Calculated properties

A neutral vacant Sc site in BiScO3 (No. 148) (30-atom host supercell) was studied in LAK, where its total spin moment per cell equals 1 Bohr magnetons and its largest on-site spin moment equals 0.183 Bohr magnetons.

Within r2SCAN, Al3ZnLa3Si2 (No. 189) is found to have a lattice parameter a of 7.300 Å, a length of lattice vector c of 4.392 Å, a density of 5.073 g cm⁻³, a mean nearest-neighbor separation of 2.859 Å and a smallest interatomic separation of 2.783 Å.

Within TM, a neutral vacant Sb site in Pt6CrSb (No. 123) (32-atom supercell, referenced to the pure elements) (remark: doubtful: it includes the strain energy of another functional's geometry) is found to have a formation energy of 1.9 eV.

an Al4NP3(11-20) slab (No. 160) (thickness t = 3.7 Å) was studied in r2SCAN, where its surface energy per unit area equals 0.5 J/m^2.

Within HISS, InGaAlP3 (Cc) (remark: doubtful) is found to have an average electron effective mass of 0.34 m₀.

A (10-10)-oriented film of AgAu5 (film thickness ca. 9 Å, Miller–Bravais indices {11-20} in the underlying hexagonal lattice) was studied in PBEsol, where its lattice parameter a equals 4.787 Å, its cell length b equals 4.954 Å, its mean nearest-neighbor separation equals 2.747 Å and its thickness between the outermost atoms equals 6.905 Å.

Within r2SCAN, a PbAgCe(10-10) slab (No. 186) (thickness t = 4.2 Å) (remark: doubtful: it includes the strain energy of another functional's geometry) is found to have a surface energy per unit area of 1.0 J/m^2.

TiCs2Sb2 (No. 72) was studied in r2SCAN, where its computed largest gap near E_F equals 0.364 eV and its computed occupied-unoccupied gap equals 0.364 eV.

Within r2SCAN+SOC, a Zn2Pd2Zr(1 0 0) slab (No. 127) (thickness t = 11.0 Å) (remark: doubtful: it includes the strain energy of another functional's geometry) is found to have a surface energy per unit area of 1.7 J/m^2.

Within r2SCAN, a NiNbSi(0 0 1) slab (No. 62) (thickness t = 10.5 Å) is found to have a density of electronic states g(E) within roughly 0.2 eV on either side of the Fermi level of 0.758 states/eV per atom.

a Cu8P(1 0 0) slab (No. 139) (thickness t = 3.8 Å) was studied in HSE06, where its computed band gap E_g equals 0.0 eV.

Within r2SCAN, Ti replacing Ta in AlTa2C MAX phase (1/16 substitution) is found to have a density of electronic states g(E) within roughly 0.4 eV on either side of the Fermi level of 0.289 states/eV per atom.